Sr8Ti8N15 (P-4m2) by r2SCAN => magnetic moment 0.00 μB/atom
LuHfZnGa3Al10 (No. 99) by PBEsol => magnetic moment 0.00 μB/atom
HgCd2Ga2As2Se2S (No. 44) by r2SCAN => magnetic moment 0.00 μB/atom
MoRe2N (No. 187) by r2SCAN => magnetic moment 0.00 μB/atom
CsAu (Fm-3m) by r2SCAN => magnetic moment 0.00 μB/atom
TlPb (P63/mmc) by r2SCAN => magnetic moment 0.00 μB/atom
Be5Te4S (No. 5) by r2SCAN+rVV10 => magnetic moment 0.00 μB/atom
VO(PO4) (No. 5) by r2SCAN => magnetic moment 0.00 μB/atom
K3W2Cl9 (No. 176) by r2SCAN+U+rVV10 => magnetic moment 0.00 μB/atom
Ni2PdPtO6 (No. 146) by r2SCAN+U => magnetic moment 0.00 μB/atom
Ca3Ta2N4 (No. 164) by PBEsol => magnetic moment 0.00 μB/atom
Mg5SiO4 (No. 166) by r2SCAN => magnetic moment 0.00 μB/atom